{"compound": "Al4AuPdY2", "space_group": "Amm2", "method": "WC", "remark": "doubtful: it includes the strain energy of another functional's geometry", "E_f [eV per atom]": -0.78}
{"compound": "GaNi2CoY4", "space_group": "Pmm2", "method": "HSE", "remark": "doubtful: it includes the strain energy of another functional's geometry", "E_f [eV per atom]": -0.31}
{"compound": "CoPtGe", "space_group": "P3m1", "method": "BEEF-vdW", "remark": "doubtful: it includes the strain energy of another functional's geometry", "E_f [eV per atom]": -0.11}
{"compound": "GaRh3Sc2", "space_group": "P-3m1", "method": "r²SCAN", "E_f [eV per atom]": -1.05}
{"compound": "Ge2N2S", "space_group": "Cmc21", "method": "optB88-vdW", "remark": "doubtful: it includes the strain energy of another functional's geometry", "E_f [eV per atom]": -0.19}
{"compound": "Fe5Ag2Pt2Ni", "space_group": "Pmm2", "method": "GAM", "remark": "doubtful: it includes the strain energy of another functional's geometry", "E_f [eV per atom]": 0.12}
{"compound": "Mo4WNb2", "space_group": "Fmm2", "method": "PET-OMAD-S (machine-learned potential)", "E_f [eV per atom]": -0.03}
{"compound": "PtNi3Al4", "space_group": "I4/mmm", "method": "BEEF-vdW", "remark": "doubtful: it includes the strain energy of another functional's geometry", "E_f [eV per atom]": -0.72}
{"compound": "In6TeS3Se2", "space_group": "Cm", "method": "r2SCAN+D3(BJ)", "E_f [eV per atom]": -0.66}
{"compound": "Rb2PdBrCl2I", "space_group": "Amm2", "method": "HSE", "E_f [eV per atom]": -1.42}
{"compound": "Sc2TaNbO8", "space_group": "I-4", "method": "r²SCAN", "remark": "doubtful: it includes the strain energy of another functional's geometry", "E_f [eV per atom]": -3.41}
{"compound": "TaVCSe2", "space_group": "P3m1", "method": "LDA", "remark": "doubtful: it includes the strain energy of another functional's geometry", "E_f [eV per atom]": -0.76}
{"compound": "LaNa2SbTe3S", "space_group": "Pm", "method": "PET-OMAD-S (machine-learned potential)", "E_f [eV per atom]": -0.94}
{"compound": "ordered Hg0.5Zn0.5Se0.125S0.125Te0.75", "space_group": "P1", "method": "N12", "E_f [eV per atom]": -0.27}
{"compound": "RhCaSb2", "space_group": "P4/nmm", "method": "r²SCAN", "E_f [eV per atom]": -0.75}
{"compound": "MnFe5Co2Ni2", "space_group": "P4mm", "method": "r2SCAN-L", "remark": "doubtful: it includes the strain energy of another functional's geometry", "E_f [eV per atom]": 0.07}